Compound, Symmetry, System, Method, Volume [Å^3/atom]
BiMn₂O₆Sc, "R3, rhombohedral", -1.6% biaxial strain in the (0001) plane, PBE, 11.8